Computed values

Compound, Space group, Method, Result
KCaP, P4/nmm, HSE06, lattice constant a 5.021 Å; lattice constant c 7.490 Å; density 1.937 g/cm³; mean distance to the nearest neighbour 2.998 Å; mean distance from P to its 5 nearest neighbours 2.951 Å
Pb7S4Se3, #12, HSE06, lattice constant a 7.403 Å; lattice constant b 4.277 Å; lattice constant c 24.67 Å